compound  space group  functional  result
ordered Cs₁.₅Rb₀.₅HgCl₄  P-3m1, no. 164  DFT-HSE06  calculated band gap 4.52 eV
InSnBr₃  R-3, no. 148  r2SCAN+rVV10  EFG V_zz (In) -2.75 ×10²¹ V/m²; electric field gradient asymmetry η at the indium nucleus 0.00; In quadrupolar coupling magnitude 51.3 MHz; highest ν_NQR(In) 8.54 MHz; EFG V_zz (Sn) -10.0 ×10²¹ V/m²; electric field gradient asymmetry η at the tin nucleus 0.00
La₃Pd₇As₄  C2/m, no. 12  DFT-r2SCAN  real part of the dielectric constant at a wavelength of 633 nm 4.4; ε_2 at 633 nm 18
MnFe₂  Cmcm, no. 63  DFT-r2SCAN  mean Bader effective charge Q_B of Mn 0.22 e; mean Bader effective charge Q_B of Fe -0.11 e
La₂ScPd₄Ga₃  P-4m2, no. 115  DFT-r2SCAN  CIELAB lightness L* 78; CIELAB a* -2; b* coordinate in CIELAB colour space 11; C*_ab 11
Y₂PSe  R-3m, no. 166  DFT-r2SCAN  G 56.8 GPa; modulus of elasticity 140 GPa; Poisson's ratio ν 0.23; ρ 5.09 g/cm³; B 85.5 GPa; Ranganathan–Ostoja-Starzewski anisotropy index 0.66
Ba₂Cu₂CrF₁₂  P-1, no. 2  r2SCAN+U  mean Bader effective charge Q_B of Ba 1.78 e; mean Bader effective charge Q_B of Cu 1.44 e; mean Bader effective charge Q_B of Cr 2.31 e; mean Bader effective charge Q_B of F -0.73 e
CuGaSeS  Cc, no. 9  DFT-r2SCAN  electron density-of-states effective mass 0.13 m0; effective DOS N_c (T = 300 K) 1.2e+18 cm^-3; energy separation between the two lowest conduction bands 1.21 eV; effective mass (holes) 0.64 m0; hole DOS effective mass 0.80 m0; effective valence band density of states (300 K) 1.8e+19 cm^-3
MgNi₅Ga₂  I4/mmm, no. 139  DFT-r2SCAN  average atomic basin volume of magnesium from Bader analysis 4.9 Å3; average atomic basin volume of nickel from Bader analysis 13.2 Å3; average atomic basin volume of gallium from Bader analysis 11.8 Å3
Sc₃IrGa₃Ge₂  P-62m, no. 189  DFT-r2SCAN  ε″ (interband, 0.5 eV) 23; ε″ (interband, 0.75 eV) 6.5; ε″ (interband, 1 eV) 7.4; ε″ (interband, 1.25 eV) 21; ε″ (interband, 1.5 eV) 18; ε″ (interband, 2 eV) 21
LaIr₂B₂N  I4/mmm, no. 139  DFT-r2SCAN  average atomic basin volume of lanthanum from Bader analysis 18.2 Å3; average atomic basin volume of iridium from Bader analysis 17.8 Å3; average atomic basin volume of boron from Bader analysis 5.0 Å3; average atomic basin volume of nitrogen from Bader analysis 12.9 Å3
Sc₂Ru₂Ga  Immm, no. 71  DFT-r2SCAN  ε″ (interband, 3 eV) 16; ε″ (interband, 5 eV) 8.4